Task: estimate the LAK on r²SCAN geometries result for an O atom (bonded to 3 Ga; 3.84 Å from the defect) at interstitial H (charge -1; as H on metal; nearest metals Zn at 1.7 Å, Ga at 1.8 Å, Zn at 3.1 Å, Zn at 3.2 Å and Ga at 3.2 Å) in gallium zinc oxide (amorphous, 1 Ga per 1 Zn) (remark: such values missed their lab check; a learned potential made the glass; usually not the lowest form at this charge).
Answer: ¹⁷O C_Q 4.79 MHz

Q: What does DFT-r2SCAN give for an O atom (bonded to 1 In and 2 Ga at 1.87 to 2.18 Å) in indium gallium oxide (amorphous, 1 In per 1 Ga) (defect-free, quenched sample 7) (remark: such values missed their lab check; a learned potential made the glass; the sign means little, as η is near 1)?
A: The ¹⁷O C_Q is -4.47 MHz and the asymmetry parameter η of the electric field gradient tensor is 0.98.

Task: estimate the DFT-r2SCAN result for an O atom (bonded to 3 Ga; to 4 Ga without the defect; 2.64 Å from the defect) at an O vacancy holding two H (charge +2; as one H on metal and a hydroxyl; the missing O was bonded to 3 Ga; nearest metals Ga at 1.6 Å, Ga at 2.6 Å, Ga at 3.0 Å, Ga at 3.3 Å and Ga at 3.3 Å) in amorphous Ga-Zn oxide (Ga:Zn = 5:1) (remark: such values missed their lab check; a learned potential made the glass).
Answer: ¹⁷O C_Q 3.78 MHz and asymmetry parameter η of the electric field gradient tensor 0.35

Q: What does LAK on r²SCAN geometries give for an O atom (bonded to 3 Ga; 2.59 Å from the defect) at interstitial H (charge -1; as a hydroxyl; nearest metals Ga at 2.4 Å, In at 2.7 Å, Ga at 3.0 Å, Ga at 3.3 Å and Ga at 3.4 Å) in amorphous In-Ga-Zn-O (In:Ga:Zn = 1:4:1) (remark: such values missed their lab check; a learned potential made the glass; metals trap two of the electrons, and in HSE06 such forms are almost never as stable as charge +1; includes a lasting rearrangement of the glass)?
A: The ¹⁷O C_Q is 5.82 MHz.

Task: estimate the DFT-r2SCAN result for an O atom (neighbours Ga at 1.88 Å (which has 4 O), Ga at 1.91 Å (4 O), Zn at 1.93 Å (3 O); 2.98 Å from the defect) at an O vacancy (charge +2; the missing O was bonded to 2 Ga and 1 Zn; nearest metals Zn at 2.6 Å, Zn at 3.0 Å, Ga at 3.1 Å, Ga at 3.2 Å and Ga at 3.6 Å) in amorphous Ga-Zn oxide (Ga:Zn = 2:1) (remark: such values missed their lab check; a learned potential made the glass).
Answer: ¹⁷O C_Q 6.52 MHz and asymmetry parameter η of the electric field gradient tensor 0.31

Q: What does HSE06 on r²SCAN geometries give for an O atom (bonded to 3 In and 1 Ga; 3.32 Å from the defect) at an O vacancy holding one H (charge -1; as H on metal; the missing O was bonded to 3 In and 1 Zn; nearest metals In at 1.7 Å, Zn at 1.7 Å, In at 2.1 Å, In at 2.5 Å and Ga at 3.6 Å) in amorphous form of InGaZnO4 (remark: such values missed their lab check; a learned potential made the glass; it may ionize in a larger cell; metals trap two of the electrons, and in HSE06 such forms are almost never as stable as charge +1)?
A: The ¹⁷O C_Q is 2.07 MHz.

Task: estimate the HSE06 on r²SCAN geometries result for an O atom (bonded to 3 In at 2.06 to 2.19 Å) in indium gallium oxide (amorphous, 3 In per 1 Ga) (defect-free, quenched sample 6) (remark: such values missed their lab check; a learned potential made the glass).
Answer: ¹⁷O C_Q 5.44 MHz

Q: What does HSE06 on r²SCAN geometries give for an O atom (bonded to 1 In, 1 Ga and 2 Zn; 2.80 Å from the defect) at interstitial H (charge +1; as a hydroxyl; nearest metals Ga at 2.4 Å, Zn at 2.4 Å, Zn at 2.6 Å, In at 2.6 Å and In at 2.7 Å) in amorphous In-Ga-Zn-O (In:Ga:Zn = 3:2:1) (remark: such values missed their lab check; a learned potential made the glass)?
A: The ¹⁷O C_Q is -2.15 MHz.

Q: What does DFT-r2SCAN give for an O atom (bonded to 4 Zn; 3.41 Å from the defect) at an O vacancy (charge 0; the missing O was bonded to 1 In and 3 Zn; nearest metals Zn at 1.6 Å, Zn at 1.8 Å, Zn at 1.8 Å, In at 2.6 Å and Zn at 3.1 Å) in indium zinc oxide (amorphous, 1 In per 3 Zn) (remark: such values missed their lab check; a learned potential made the glass)?
A: The ¹⁷O C_Q is -2.09 MHz and the asymmetry parameter η of the electric field gradient tensor is 0.41.

Task: estimate the LAK on r²SCAN geometries result for an O atom (bonded to 3 In; 2.80 Å from the defect) at an O vacancy (charge +2; the missing O was bonded to 4 In; nearest metals In at 2.2 Å, In at 2.4 Å, In at 2.5 Å, In at 2.8 Å and Zn at 3.3 Å) in amorphous In-Ga-Zn oxide (In:Ga:Zn = 3:1:1) (remark: such values missed their lab check; a learned potential made the glass; includes a lasting rearrangement of the glass).
Answer: ¹⁷O C_Q 4.28 MHz

Task: estimate the DFT-r2SCAN result for an O atom (bonded to 1 In and 2 Zn; to 2 In and 2 Zn without the defect; 3.75 Å from the defect) at interstitial H (charge -1; as a hydroxyl; nearest metals Zn at 2.4 Å, Zn at 2.4 Å, In at 2.6 Å, In at 2.7 Å and Ga at 3.1 Å) in amorphous In-Ga-Zn-O (In:Ga:Zn = 5:1:6) (remark: such values missed their lab check; a learned potential made the glass; it may ionize in a larger cell; metals trap two of the electrons, and in HSE06 such forms are almost never as stable as charge +1).
Answer: ¹⁷O C_Q 4.40 MHz and asymmetry parameter η of the electric field gradient tensor 0.45

Task: estimate the LAK on r²SCAN geometries result for an O atom (bonded to 1 In, 2 Ga and 1 Zn; 2.86 Å from the defect) at interstitial H (charge -1; as a hydroxyl; nearest metals Ga at 2.3 Å, In at 2.8 Å, In at 2.8 Å, In at 2.9 Å and Ga at 2.9 Å) in amorphous In-Ga-Zn-O (In:Ga:Zn = 2:3:1) (remark: such values missed their lab check; a learned potential made the glass; metals trap two of the electrons, and in HSE06 such forms are almost never as stable as charge +1; includes a lasting rearrangement of the glass).
Answer: ¹⁷O C_Q 2.65 MHz

Task: estimate the HSE06 on r²SCAN geometries result for an O atom (bonded to 4 Zn at 1.92 to 2.11 Å) (the higher in coupling of 2 such) in indium zinc oxide (amorphous, 1 In per 5 Zn) (defect-free, quenched sample 6) (remark: such values missed their lab check; a learned potential made the glass; the sign means little, as η is near 1).
Answer: ¹⁷O C_Q 2.42 MHz

Task: estimate the DFT-r2SCAN result for an O atom (bonded to 1 In, 1 Ga and 1 Zn; 2.69 Å from the defect) at an O vacancy (charge +2; the missing O was bonded to 3 In and 1 Zn; nearest metals In at 2.3 Å, In at 2.3 Å, In at 2.4 Å, Zn at 2.8 Å and Zn at 3.3 Å) in amorphous In-Ga-Zn-O (In:Ga:Zn = 2:1:3) (remark: such values missed their lab check; a learned potential made the glass).
Answer: ¹⁷O C_Q 5.36 MHz and asymmetry parameter η of the electric field gradient tensor 0.58

Q: What does DFT-r2SCAN give for an O atom (bonded to 1 In and 2 Ga at 1.81 to 2.08 Å) in amorphous In-Ga-Zn oxide (In:Ga:Zn = 1:2:1) (defect-free, quenched sample 6) (remark: such values missed their lab check; a learned potential made the glass)?
A: The ¹⁷O C_Q is 4.85 MHz and the asymmetry parameter η of the electric field gradient tensor is 0.18.

Q: What does HSE06 on r²SCAN geometries give for an O atom (bonded to 2 In and 2 Zn; 2.85 Å from the defect) at an O vacancy with one H 4.6 Å away (charge -1; as H on metal; the missing O was bonded to 3 In and 1 Zn; the metals nearest to the vacant site are In at 1.7 Å, In at 2.3 Å, In at 2.5 Å, In at 2.5 Å and Zn at 3.5 Å) in indium zinc oxide (amorphous, 1 In per 1 Zn) (remark: such values missed their lab check; a learned potential made the glass; it may ionize in a larger cell; metals trap two of the electrons, and in HSE06 such forms are almost never as stable as charge +1)?
A: The ¹⁷O C_Q is -1.64 MHz.

Task: estimate the LAK on r²SCAN geometries result for an O atom (bonded to 3 Ga; 3.01 Å from the defect) (the lower in coupling of 2 such) at an O vacancy holding one H (charge -1; as H on metal; the missing O was bonded to 3 Ga; nearest metals Ga at 1.7 Å, Ga at 1.7 Å, Ga at 2.0 Å, Ga at 3.3 Å and Ga at 3.3 Å) in amorphous form of Ga2O3 (remark: such values missed their lab check; a learned potential made the glass; metals trap two of the electrons).
Answer: ¹⁷O C_Q 5.41 MHz

Q: What does LAK on r²SCAN geometries give for an O atom (bonded to 1 In and 2 Ga; to 2 In and 2 Ga without the defect; 2.92 Å from the defect) at an O vacancy (charge +2; the missing O was bonded to 2 Ga and 1 Zn; nearest metals Ga at 1.8 Å, Zn at 1.9 Å, Ga at 2.7 Å, Ga at 2.7 Å and Ga at 3.4 Å) in amorphous In-Ga-Zn-O (In:Ga:Zn = 2:1:1) (remark: such values missed their lab check; a learned potential made the glass)?
A: The ¹⁷O C_Q is -3.01 MHz.

Q: What does HSE06 on r²SCAN geometries give for an O atom (bonded to 1 In and 2 Ga at 1.85 to 2.25 Å) in indium gallium oxide (amorphous, 1 In per 5 Ga) (defect-free, quenched sample 4) (remark: such values missed their lab check; a learned potential made the glass)?
A: The ¹⁷O C_Q is 3.66 MHz.

Q: What does LAK on r²SCAN geometries give for an O atom (of a hydroxyl; neighbours Zn at 2.00 Å (which has 4 O), Zn at 2.06 Å (4 O), Ga at 2.12 Å (3 O); H at 0.996 Å; 1.0 Å from the defect) at interstitial H (charge -1; as a hydroxyl; nearest metals Zn at 2.5 Å, Ga at 2.5 Å, Zn at 2.6 Å, Ga at 2.7 Å and Zn at 2.8 Å) in gallium zinc oxide (amorphous, 1 Ga per 2 Zn) (remark: such values missed their lab check; a learned potential made the glass; it may ionize in a larger cell; metals trap two of the electrons, and in HSE06 such forms are almost never as stable as charge +1)?
A: The ¹⁷O C_Q is -4.19 MHz and the asymmetry parameter η of the electric field gradient tensor is 0.31.

Q: What does HSE06 on r²SCAN geometries give for an O atom (bonded to 3 Ga; 2.88 Å from the defect) at an O vacancy holding one H (charge +1; as H on metal; the missing O was bonded to 3 Ga; nearest metals Ga at 1.6 Å, Ga at 2.8 Å, Ga at 2.9 Å, In at 3.1 Å and Ga at 3.5 Å) in indium gallium oxide (amorphous, 1 In per 2 Ga) (remark: such values missed their lab check; a learned potential made the glass)?
A: The ¹⁷O C_Q is 5.38 MHz.

Q: What does DFT-r2SCAN give for an O atom (bonded to 2 In and 2 Zn; 2.95 Å from the defect) at an O vacancy (charge +2; the missing O was bonded to 2 In and 2 Zn; nearest metals Zn at 2.2 Å, In at 2.5 Å, Zn at 2.6 Å, In at 2.6 Å and Zn at 3.3 Å) in indium zinc oxide (amorphous, 1 In per 2 Zn) (remark: such values missed their lab check; a learned potential made the glass)?
A: The ¹⁷O C_Q is -2.56 MHz and the asymmetry parameter η of the electric field gradient tensor is 0.87.

Q: What does HSE06 on r²SCAN geometries give for an O atom (bonded to 2 Ga and 1 Zn; 3.01 Å from the defect) at interstitial H (charge -1; as H on metal; nearest metals Zn at 1.6 Å, In at 1.9 Å, Ga at 3.4 Å, Zn at 3.5 Å and Zn at 3.5 Å) in amorphous In-Ga-Zn-O (In:Ga:Zn = 2:1:2) (remark: such values missed their lab check; a learned potential made the glass; usually not the lowest form at this charge)?
A: The ¹⁷O C_Q is 5.02 MHz.

Task: estimate the HSE06 on r²SCAN geometries result for an O atom (bonded to 2 In and 2 Zn; 2.86 Å from the defect) at an O vacancy holding one H (charge +1; as H on metal; the missing O was bonded to 1 In and 2 Zn; nearest metals Zn at 1.8 Å, Zn at 1.9 Å, In at 2.0 Å, In at 3.2 Å and In at 3.7 Å) in indium zinc oxide (amorphous, 5 In per 1 Zn) (remark: such values missed their lab check; a learned potential made the glass).
Answer: ¹⁷O C_Q 3.00 MHz